Computed values

- monoclinic HfO2 (P21/c), S on O's site next to Si on Hf's site, charge -1, spin 1/2, on the O site with 4 Hf at a mean 2.20 Å, about C1 symmetry, nucleus: Hf with 6 O at 2.03 to 2.21 Å and 1 S at 2.50 Å, 4.33 Å from the atom with the most spin: HSE06 (remark: this charge is never the stable one; the isotropic part lacks core polarization) hafnium-177 hyperfine interaction tensor eigenvalue closest to zero 37.8 MHz, ¹⁷⁷Hf HFC principal value Aii (second largest in magnitude) 40.5 MHz, hafnium-177 hyperfine interaction tensor eigenvalue farthest from zero 53.2 MHz
- zircon-type hafnium silicate, B(Si)-V(O), charge 0, spin 1/2, about Cs symmetry, nucleus: Hf with 7 O at 2.10 to 2.26 Å, with the most spin: HSE06 (remark: hardly checked against measurements for such a metal; the orbital term is left out, and may be large; the isotropic part lacks core polarization) hafnium-177 hyperfine interaction tensor eigenvalue closest to zero 153 MHz, ¹⁷⁷Hf HFC principal value Aii (second largest in magnitude) 165 MHz, hafnium-177 hyperfine interaction tensor eigenvalue farthest from zero 201 MHz
- ordered Hf₀.₅Zr₀.₅O₂ (Pc, monoclinic), Sr(Hf)-Ti(Hf), polar orthorhombic phase, Hf and Zr in alternate (001) planes, charge -1, spin 1/2, about C1 symmetry, nucleus: Hf with 7 O at 2.04 to 2.27 Å, 3.14 Å from the atom with the most spin: HSE06 (remark: this charge is never the stable one; the isotropic part lacks core polarization) hafnium-177 hyperfine interaction tensor eigenvalue closest to zero -5.32 MHz, ¹⁷⁷Hf HFC principal value Aii (second largest in magnitude) -5.40 MHz, hafnium-177 hyperfine interaction tensor eigenvalue farthest from zero -6.07 MHz